Compound & Symmetry & Theory & Direct absorption onset at α = 1 μm⁻¹ [eV] & Theoretical energy difference ΔE (absorption onset minus band gap) [eV] & Direct absorption onset at α = 10 μm⁻¹ [eV] & Direct-transition absorption coefficient α(589 nm) [per μm] & Limiting efficiency of a 0.5-micrometre-thick solar cell based on the direct absorption spectrum [%] \\
\hline
tetragonal Zn$_{3}$WN$_{4}$ & I$\bar{4}$2m & r2SCAN shifted to the HSE06 gap & 3.66 & 0.33 & 4.15 & 0.00 & 0.6 \\